Q: What does HSE06 on r2SCAN geometries give for a Ga atom (with a share of the trapped electrons; neighbours O at 1.87, 1.89 and 1.90 Å; nearest metal Ga at 2.63 Å; 1.45 Å from the defect) at an O vacancy (charge 0; the missing O was bonded to 3 Ga; nearest metals Ga at 1.4 Å, Ga at 1.6 Å, Ga at 2.0 Å, Zn at 3.4 Å and Ga at 3.5 Å) in amorphous Ga-Zn oxide (Ga:Zn = 2:1) (remark: such values missed their lab check; a learned potential made the glass; the sign means little, as η is near 1)?
A: The ⁷¹Ga quadrupolar coupling constant C_Q is -14.0 MHz and the quadrupolar asymmetry parameter η$_{Q}$ is 0.90.

Q: What does HSE06 on r2SCAN geometries give for a Ga atom (bonded to 4 O at 1.81 to 1.87 Å) in amorphous ternary oxide containing indium and gallium in a mole ratio of 1 to 2 (non-defective cell, melt-quench realization 7) (remark: such values missed their lab check; a learned potential made the glass)?
A: The ⁷¹Ga quadrupolar coupling constant C_Q is -15.8 MHz.

Task: estimate the HSE06 on r2SCAN geometries result for a Ga atom (bonded to 4 O; 3.73 Å from the defect) at an O vacancy holding two H (charge 0; as two H on metals; the missing O was bonded to 2 In and 2 Ga; nearest metals Ga at 1.8 Å, In at 2.3 Å, Ga at 2.5 Å, In at 2.6 Å and Ga at 3.5 Å) in amorphous ternary oxide containing indium and gallium in a mole ratio of 3 to 1 (remark: such values missed their lab check; a learned potential made the glass).
Answer: ⁷¹Ga quadrupolar coupling constant C_Q -11.3 MHz

Task: estimate the HSE06 on r2SCAN geometries result for a Ga atom (bonded to 4 O at 1.79 to 1.92 Å) in Ga$_{2}$O$_{3}$ in the amorphous phase (non-defective cell, melt-quench realization 8) (remark: such values missed their lab check; a learned potential made the glass).
Answer: ⁷¹Ga quadrupolar coupling constant C_Q 15.3 MHz